Task: estimate the r2SCAN result for MgIrB in P6$_2$22, No. 180.
Answer: perceptual lightness L* 74, colour parameter a* 1, b* 0.00 and CIELAB chroma C* 1

Q: What does r2SCAN give for Ba3Ga3N5 in P-1?
A: The stiffness coefficient c$_{24}$ is -0.8 GPa, the stiffness coefficient c$_{25}$ is 2.3 GPa, the stiffness coefficient c$_{26}$ is 12.3 GPa, the stiffness coefficient c$_{34}$ is 7.5 GPa, the stiffness coefficient c$_{35}$ is -15.3 GPa and the stiffness coefficient c$_{36}$ is -0.8 GPa.

Q: What does r2SCAN+rVV10 give for terbium(III) telluride in Fddd, No. 70 (remark: 4f levels left out)?
A: The computed E$_{gap}$ is 0.77 eV.

Task: estimate the r2SCAN result for SrPdZn$_2$Al in Imm2, No. 44.
Answer: E$_f$ -0.46 eV/atom

Q: What does r2SCAN+rVV10 give for C8H12NO5PS2 in P21/m?
A: The effective electron mass at 7° to the [10−1] direction is 8.0 m_0 and the electron effective mass along b is 11 m_0.

Q: What does HSE06 give for PtTi3Te6 in R-3?
A: The computed E$_{gap}$ is 0.00 eV.

Q: What does r2SCAN+U give for SrCr$_2$O$_4$ in Pnma, No. 62?
A: The net magnetic moment μ is 0.00 μB/atom.

Task: estimate the r2SCAN result for Mg$_2$AgGe in P4/mmm, No. 123.
Answer: bulk resistivity times mean free path along the axis where the product is largest 13.5 ×10⁻¹⁶ Ω m²

Q: What does r2SCAN+rVV10 give for K$_3$USn$_2$Te$_6$ in C2/m, No. 12?
A: The max. atomic-sphere spin moment m$_s$ is 1.80 Bohr magnetons.

Task: estimate the r2SCAN+rVV10 result for C$_7$H$_7$NO$_6$Sr in P-1, No. 2.
Answer: stiffness coefficient c$_{44}$ 29.3 GPa, stiffness coefficient c$_{55}$ 15.2 GPa, stiffness coefficient c$_{66}$ 11.8 GPa, stiffness coefficient c$_{14}$ 3.6 GPa, stiffness coefficient c$_{15}$ 1.5 GPa and stiffness coefficient c$_{16}$ -1.1 GPa

Q: What does r2SCAN give for CaRuSn in P4/nmm?
A: The abs. cross section per particle volume (small sphere in water, 400–700 nm) is 16 μm²/μm³ and the abs. cross section per particle volume (small sphere in water, 700–1350 nm) is 5.6 μm²/μm³.

Q: What does r2SCAN give for Sc7Cu2Te2 in Imm2?
A: The mean Bader effective charge Q$_B$ of Sc is 1.27 e, the mean Bader effective charge Q$_B$ of Cu is -2.71 e and the mean Bader effective charge Q$_B$ of Te is -1.72 e.